Calculated properties

* ionizing collision of an electron with a free GeF(OH)3 molecule producing Ge(OH)3 + F⁺ + 2e: PBE0-D3(BJ)//ωB97X-D3(BJ) (remark: not checked against measurements) thermodynamic threshold energy at 0 K 22.72 eV
* the gas-phase ion-pair formation e⁻ + Ru(CO)4(PF3) → Ru(CO)4⁺ + PF3⁻ + e⁻: ωB97M-V//ωB97X-D3(BJ) (remark: not checked against measurements) thermodynamic threshold energy at 0 K 8.97 eV
* gas-phase ion-pair formation e⁻ + Zn(CH2Ph)Cl → Zn(CH2Ph)⁺ + Cl⁻ + e⁻: ωB97M-V//ωB97X-D3(BJ) (remark: not checked against measurements) thermodynamic threshold energy at 0 K 7.80 eV
* the gas-phase dissociative ionization e⁻ + SiH3(iPr) → SiH3⁺ + iPr + 2 e⁻: CCSD(T)//ωB97X-D3(BJ) (remark: not checked against measurements) thermodynamic threshold energy at 0 K 11.53 eV
* the gas-phase dissociative ionization e⁻ + Ti(NH2)(NMe2)2 → Ti(NMe2)2 + NH2⁺ + 2 e⁻: r2SCAN-D4//ωB97X-D3(BJ) (remark: not checked against measurements) thermodynamic threshold energy at 0 K 15.05 eV
* gas-phase dipolar dissociation e⁻ + CoH → Co⁺ + H⁻ + e⁻: ωB97M-V//ωB97X-D3(BJ) (remark: not checked against measurements) thermodynamic threshold energy at 0 K 9.32 eV
* gas-phase dissociative electron attachment e⁻ + InCl(NMe2)2 → In(NMe2)2⁻ + Cl: PBE0-D3(BJ)//ωB97X-D3(BJ) (remark: not checked against measurements) thermodynamic threshold energy at 0 K 2.01 eV
* gas-phase dissociative ionization e⁻ + Hf(OtBu)2 → Hf(OtBu) + OtBu⁺ (rearranged) + 2 e⁻: ωB97M-V//ωB97X-D3(BJ) (remark: not checked against measurements) thermodynamic threshold energy at 0 K 11.12 eV